Crystal  Symmetry  Method  Remark  Highest zone-center phonon [cm-1]
GeOSe  Cmc21  r2SCAN+rVV10  without LO-TO splitting  862
TaO2I  Cmcm, no. 63  r2SCAN+rVV10  without LO-TO splitting  799
scandium carbodiimide (Sc2(CN2)3)  C2/m, no. 12  r2SCAN  without LO-TO splitting  2085
HfLuRbO4  P2/m, no. 10  r2SCAN+rVV10  without LO-TO splitting  612
NbScCa2O6  C2/m, no. 12  r2SCAN  without LO-TO splitting  812
potassium tetrafluoroberyllate (K2BeF4)  Pnma, no. 62  r2SCAN+rVV10  without LO-TO splitting  882
Li4Na2Br3Cl3  P1, no. 1  r2SCAN  without LO-TO splitting  379
MgLuF5  P212121, no. 19  r2SCAN  without LO-TO splitting  578
K4Ta4Si3O18  P-43m  r2SCAN  without LO-TO splitting  1089
CdThSe3  Cmcm  r2SCAN+rVV10  without LO-TO splitting  233
NbAg3Te4  P-43m, no. 215  r2SCAN+rVV10  without LO-TO splitting  234
potassium tetrafluoroborate (KBF4)  I-42m, no. 121  r2SCAN+rVV10  without LO-TO splitting  1044
MoTeO6  P-1, no. 2  r2SCAN  without LO-TO splitting  1031
LaMgO4B  Pnma, no. 62  HSE06  without LO-TO splitting  1377
hafnium carbodiimide (Hf(CN2)2)  C2/c, no. 15  r2SCAN  without LO-TO splitting  2147
NaAlC2N4  C2/m, no. 12  r2SCAN+rVV10  without LO-TO splitting  2167
Si2B2O7  P1, no. 1  r2SCAN+rVV10  without LO-TO splitting  1399
Tl5K6Rb4Cl15  Immm, no. 71  r2SCAN+rVV10  without LO-TO splitting  182
ZnCa2P2  Cmc21, no. 36  r2SCAN  without LO-TO splitting  302
bismuth sulfide (Bi2S3)  P-3m1, no. 164  r2SCAN+rVV10  without LO-TO splitting  271
RbHClF  Pmn21, no. 31  r2SCAN  without LO-TO splitting  2619
sodium tetrathiovanadate (Na3VS4)  I-43m, no. 217  r2SCAN+rVV10  without LO-TO splitting  456
NiK2Te  Cmcm, no. 63  r2SCAN+rVV10  without LO-TO splitting  252
SnNa4O3  Cc, no. 9  r2SCAN  without LO-TO splitting  598
VTaCaO6  P1, no. 1  r2SCAN+rVV10  without LO-TO splitting  904
GeSi2O6  C2, no. 5  r2SCAN  without LO-TO splitting  1120
Bi2NaO2Cl3  I4/mmm, no. 139  r2SCAN  without LO-TO splitting  512
Li4(CN2)F2  R-3m  HSE06  without LO-TO splitting  2215
Cs2Na3C2N7  Fmm2, no. 42  r2SCAN  without LO-TO splitting  2148
WNbLiO6  R3, no. 146  HSE06  without LO-TO splitting  1005
RbLiWO4  P63  r2SCAN  without LO-TO splitting  963
RbInO2  R-3m  HSE06  without LO-TO splitting  489